Calculated properties

## gaseous TeMe(SH), name: methyl(sulfanyl)tellurium
binary-encounter-Bethe (BEB) theory on G0W0 levels//ωB97X-D3(BJ) results
remark: this method missed its lab check
peak total electron-impact ionization cross section: 13.4 Å²

## bare anatase TiO2(001), etch step HBr(g) → Br (on 1 Ti) + H (on 1 O), with the surface's Ti-O parted (HBr splitting its H-Br bond, starting over Ti and O), 1.28 nm² cell
r²SCAN+rVV10 results
remark: not checked against measurements; the surface is metastable, as it has a lower form
reaction energy (from the separated reactants to the product): -2.28 eV